At the r2SCAN+rVV10 level, the Ge4Re3Te3(211) surface (Im-3m) shows a surface energy γ of 1.25 J/m².

According to r2SCAN+D4, the BiAsO2S(010) surface (P21/c) has a surface energy γ of 0.31 J/m².

According to r2SCAN, the SmNiP(0001) surface (P63/mmc) (NM calculation) has a surface energy γ of 1.78 J/m².

According to PBEsol, the Zr3Cu2AlN(111) surface (Fd-3m) has a surface energy γ of 1.97 J/m².

At the r2SCAN+rVV10 level, the (10-17) face of zinc nitrate (Zn(NO3)2) (R-3) shows a surface energy γ of 0.29 J/m².

According to r2SCAN, the ordered Mg0.25Cd0.5Zn0.25As(001) surface (P21) has a surface energy γ of 0.49 J/m².

At the r2SCAN level, the (10-16) surface of TiTa4MoAs6 (P-6m2) shows a surface energy γ of 1.74 J/m².

At the r2SCAN level, the wurtzite-derived Zn3MoN4(110) surface shows a surface energy γ of 1.03 J/m².

At the r2SCAN level, the SnBi2Sb2(0001) surface (P-3m1) shows a surface energy γ of 0.16 J/m².

At the r2SCAN level, the (001) surface of CaIn4Pb4 (I4/mmm) shows a surface energy γ of 0.34 J/m².

At the r2SCAN level, the LiCaMgAlS4(230) surface (Pc) (remark: perhaps lowered by a distortion) shows a surface energy γ of 0.59 J/m².

At the r2SCAN+rVV10 level, the (201) surface of GaSb (Pbam) shows a surface energy γ of 0.61 J/m².

According to r2SCAN+rVV10, the (110) surface of MgBr2·6H2O (C2/m) has a surface energy γ of 0.18 J/m².

According to r2SCAN+rVV10, the (114) surface of AgBr2 (P4/nmm) (remark: perhaps lowered by a distortion) has a surface energy γ of 0.25 J/m².

At the r2SCAN level, the Al2WO6(110) surface (P42/mnm) shows a surface energy γ of 1.00 J/m².

At the r2SCAN level, the Ca2ScTaO6(101) surface (P21/m) shows a surface energy γ of 1.34 J/m².

At the r2SCAN+rVV10 level, the Na2Li2Ca8BiSb3O4(110) surface (Pmmm) (remark: may be polar) shows a surface energy γ of 1.07 J/m².

At the r2SCAN level, the Mg4P6N12Te(21-30) surface (P63mc) (remark: perhaps lowered by a distortion) shows a surface energy γ of 1.33 J/m².

At the r2SCAN+rVV10 level, the (20-21) surface of PF3 (P63mc) shows a surface energy γ of 0.10 J/m².

According to r2SCAN+rVV10, the Na3AgTe2(141) surface (Ibam) has a surface energy γ of 0.38 J/m².

According to r2SCAN+rVV10, the (010) surface of Mg3As2 (Fdd2) has a surface energy γ of 0.73 J/m².

At the r2SCAN level, the Eu3Ta2O8(211) surface (I41/a) shows a surface energy γ of 0.73 J/m².

At the r2SCAN level, the PtCu6(10-17) surface (R-3m) shows a surface energy γ of 1.59 J/m².

According to r2SCAN, the (02-21) surface of CaAl3 (R-3m) has a surface energy γ of 0.93 J/m².